ωB97M-V//r2SCAN+rVV10 run on amorphous HfO2 with 6.7 OH per nm², reaction O-H* + InMe3 → O-InMe2* + CH4 (InMe3 = trimethylindium) at a full inhibitor layer of aniline (bound by aniline + OH* → C6H6N* + H2O; 4.2 per nm²), 1.19 nm² cell (remark: not checked against measurements; one patch of a glass that a learned potential made) finished: ETS relative to the separated reactants = 0.82 eV, ΔE‡ (from the adsorbed state) = 1.54 eV, increase in TS energy caused by the inhibitor, relative to the uninhibited surface, each at its best site = 1.41 eV, final-state energy with products adsorbed, relative to reactants at infinite separation = -1.16 eV, reaction energy from the separated reactants to the separated products = -1.58 eV